DFT results

Formula  Symmetry  Case  Theory  Remark  Electron affinity [eV]  experiment
CuPt-ordered InGaSb2  R3m  (11-20) surface, 11.4 Å film  PBE+D3(BJ)  -  4.07  -
monoclinic Li1 Sb1 Se2 (010)  Cm  11.2 Å slab  HSE06@PBE  -  4.31  -
Sb1 Sc1 Se1 Te2  -  Te_Sb^0 in a sheet, 35-atom supercell  PBEsol  doubtful  4.63  -
rhombohedral Al3 As2 In2 P3 (11-20)  R3m  8.1 Å slab  HSEsol  -  3.98  -
3C-gallium monophosphide (110)  -  7.8 Å slab  HSE06@PBE  -  3.86  electron affinity 3.45 eV (single crystal, (110) face, cleaved surface, approximate preliminary value, photoemission)
Sb2S3  R-3m  sheet, 2 layers  PBE+D3(BJ)  -  5.13  -
rhombohedral dibismuth triselenide  R-3m  2D sheet, layer count 1  LDA  -  5.30  -
Bi1 S4 Sb3 Te2  -  2D sheet  PBEsol  doubtful  4.97  -